Computed values

β′-AgZn, -2.25% biaxial strain in the (001) plane by PBE (remark: doubtful) => elastic strain energy 3.380 meV/atom